PBEsol gives a Fe8Al3(10-11) slab (R-3m, No. 166) (3.4 Å film) a mean nearest-neighbour (NN) spacing of 2.307 Å, a z_max − z_min of the slab's atomic positions of 2.943 Å and a shortest nearest-neighbor distance of 2.188 Å.
r2SCAN+rVV10 predicts that Na substituting for Sn in rock-salt SnTe (Fm-3m) (1 in 16) (remark: doubtful) has an energy of substitution of -1.29 eV.
HSE06 predicts that an Y3Sc7(010) slab (C2/m, No. 12) (7.0 Å film) (remark: doubtful: it includes the strain energy of another functional's geometry) has a surface energy per unit area of 1.08 J m-2.
PBEsol+D3 gives a K4AgCl5(100) slab (I4, No. 79) (4.8 Å film) a valence band maximum below the vacuum level of 4.80 eV.
PBEsol predicts that CaTiIr2Ge (I-4m2, No. 119) (remark: without LO-TO splitting) has a top zone-centre optical mode of 297 cm^-1.
revTPSS predicts that ZrTaAlC (P63mc, No. 186) has a formation energy per atom of -0.70 eV atom⁻¹.
MACE-MPA-0 (machine-learned potential) predicts that Hf2VMo3Si3 (Amm2, No. 38) has a formation energy per atom of -0.61 eV atom⁻¹.
PBEsol predicts that the neutral ruthenium self-interstitial (Ru_i) in RuAgSn4 (Fmmm, No. 69) (24-atom cell) has an electronic density of states near the Fermi level (within about 0.4 eV) of 0.359 states/eV per atom.
WC gives a Sc2TeSe(11-20) slab (P-6m2, No. 187) (7.7 Å film) an electronic density of states near the Fermi level (within about 0.2 eV) of 0.875 states/eV per atom.
optB86b-vdW gives carbon at the nitrogen position (C_N) in InAl2NP2 (I-4m2, No. 119) (1 in 5) a total spin moment ms of the cell of 0.989 μ_B and a maximum local spin moment of 0.283 μ_B.
r2SCAN predicts that the (110) surface of Sc5ZrIn4 (P4/mmm) (4.6 Å film) has a vacuum work function of 3.69 eV.
DD-r2SCANH predicts that cadmium at the thallium position (Cd_Tl) in TlO4Br (Pnma, No. 62) (1 in 4) (remark: doubtful) has a total spin moment ms of the cell of 0.000 μ_B and a maximum local spin moment of 0.000 μ_B.
PET-OMat-S (machine-learned potential) predicts that Fe6Pt5Ni (Immm, No. 71) has a lowest Γ-point phonon frequency excluding acoustic modes (imaginary reported as negative) of 84.60 cm^-1.
r2SCAN predicts that copper at the germanium position (Cu_Ge) in yttrium oxyorthogermanate (C2/c, No. 15) (1 in 4) has an energy of substitution of 6.24 eV.
LDA gives nickel at the platinum position (Ni_Pt) (site 3 of 3) in Pt5Au (P4/mmm, No. 123) (5% Ni) (remark: doubtful) an electronic density of states near the Fermi level (within about 0.4 eV) of 1.396 states/eV per atom.
r2SCAN+rVV10 gives chlorine at the sulfur position (Cl_S) (site 3 of 3) in W3MoS3Te5 (P1, No. 1) (1 in 6) a cell length a of 3.390 Å, a cell parameter along the b axis of 5.876 Å, a cell length c of 14.20 Å, a ⟨dNN⟩ (dopant site, 3-fold coordination) of 2.558 Å and a relative variation of the volume per atom of 0.432 %.
DSH gives arsenic at the sulfur position (As_S) (site 1 of 3) in Hf2S3Se (P3m1, No. 156) (1 in 12) a calculated energy gap between occupied and unoccupied states of 0.000 eV.
PBEsol predicts that N substituting for C (next to 3 Hf and 3 W) in Hf2Nb2WC5 (R3m) (1 in 20) has an electronic density of states near the Fermi level (within about 0.4 eV) of 0.284 states/eV per atom.
MS-PBEl predicts that Ti6Ir7Al16 (Fm-3m, No. 225) has an electronic density of states near the Fermi level (within about 0.4 eV) of 0.537 states/eV per atom.
r2SCAN predicts that Pb2GeSe4 (Ama2, No. 40) has a directionally averaged hole effective mass (harmonic mean) of 0.662 m₀.
r2SCAN gives the neutral tin vacancy (V_Sn) in CrSnO4 (I-4m2, No. 119) (30-atom cell) an electronic density of states near the Fermi level (within about 0.4 eV) of 0.122 states/eV per atom, a DOS spin polarization near EF of 67.36 %, a total spin moment ms of the cell of 6 μ_B and a maximum local spin moment of 2.416 μ_B.
r2SCAN+SOC gives magnesium at the gallium position (Mg_Ga) (site 1 of 3) in Ga3Al5N7As (Cm, No. 8) (1 in 6) an electronic density of states near the Fermi level (within about 0.4 eV) of 0.023 states/eV per atom.
WC gives Cu2SiTe3 (Cc, No. 9) (remark: doubtful: it includes the strain energy of another functional's geometry) a formation energy per atom of -0.05 eV atom⁻¹.
r2SCAN+SOC gives a SrPd2Au4(100) slab (I4/mmm, No. 139) (10.4 Å film) a vacuum work function of 4.66 eV.